InGa3N3Sb in Pm, No. 6 by r²SCAN => lowest ω_opt(Γ) (< 0 if imaginary) 68.11 cm-1
Ag2UO4 in I4/mmm, No. 139 by GGA-PBEsol => lowest ω_opt(Γ) (< 0 if imaginary) 36.52 cm-1
SrMg2H6 in P4/mmm, No. 123, P = 8 GPa by GGA-PBEsol (remark: doubtful: two programs disagree under PBEsol) => lowest ω_opt(Γ) (< 0 if imaginary) -172.7 cm-1
LaTiNO2 in I212121, No. 24 by r²SCAN => lowest ω_opt(Γ) (< 0 if imaginary) -60.50 cm-1, one-third of the trace of the high-frequency dielectric tensor 7.710, long-wavelength index of refraction (isotropic average) 2.777
YHf2N3 in P-3m1, No. 164, +1% [0001] uniaxial strain by SevenNet-0 (machine-learned potential) => lowest ω_opt(Γ) (< 0 if imaginary) 79.83 cm-1
HgPb2Cl4 in C2/m, on the lattice of HgPb2Br4 by r²SCAN => lowest ω_opt(Γ) (< 0 if imaginary) 11.82 cm-1
CuCdAlS3 in Cm, No. 8, under biaxial strain of +1% in the (001) plane by MACE-MPA-0 (machine-learned potential) => lowest ω_opt(Γ) (< 0 if imaginary) 59.18 cm-1
Al5N2P2As in R3m, No. 160, uniaxially strained by -3% along [1-100], zero transverse strain by PET-OMat-S (machine-learned potential) => lowest ω_opt(Γ) (< 0 if imaginary) 44.38 cm-1
MnZnSi in P4/nmm, No. 129 by HISS (remark: not the ground state; doubtful) => lowest ω_opt(Γ) (< 0 if imaginary) 67.94 cm-1
BaTiIrGa in F-43m, No. 216 by r²SCAN => lowest ω_opt(Γ) (< 0 if imaginary) 92.05 cm-1
GdNbO4 in I41/amd by HSE => lowest ω_opt(Γ) (< 0 if imaginary) 93.06 cm-1
Ba5In in P4/mmm, No. 123, under biaxial strain of +1.2% in the (100) plane by r²SCAN => lowest ω_opt(Γ) (< 0 if imaginary) 19.21 cm-1
CaAuLi in Imm2, No. 44, P = 6 GPa by HSE => lowest ω_opt(Γ) (< 0 if imaginary) 59.65 cm-1
InGaSe2 in P3m1, No. 156 by HSE06+D3 => lowest ω_opt(Γ) (< 0 if imaginary) 12.59 cm-1
Hf2Mn3Fe in R-3m, +2% uniaxial strain along [0001] by GGA-PBEsol => lowest ω_opt(Γ) (< 0 if imaginary) 139.1 cm-1
Ca4Mg2BiAsSb2 in Pm, No. 6 by GGA-PBEsol => lowest ω_opt(Γ) (< 0 if imaginary) 57.51 cm-1